Computed values

Within MVS, a sheet of TaMoS3Se in Cm (1 layer) (remark: doubtful) is found to have a workfunction of 6.05 eV.